- SrLa2F8 in C2/m, monoclinic: GGA-PBEsol max. Γ phonon freq. (computed cell) 419.7 1/cm
- MgHfPt4Zn2 in P4/mmm: r²SCAN density of states N(E) averaged over approximately E_F ± 0.2 eV 0.285 states/eV per atom